We ran HSE06 hybrid DFT on interstitial C near SiO₂ on the (0001)/(000-1) faces of 4H-SiC, model 3 (d = 1.5 Å on the 4H-SiC side of interface 1 with SiO₂, Si face (0001), bonding 2C+1Si (q = +2), 1C+3Si (q = -2)) (remark: one site in one model) and found that its total spin magnetic moment (q = 0) is 2 μ_B, its d(C–C), shortest bond of the C atom, q = 0 is 1.401 Å, its intrinsic atomic orbital (IAO) partial charge of C in charge state 0 is -0.61 e and its peak single-atom spin from Hirshfeld population analysis, on C, in the 0 charge state is 0.58 μ_B.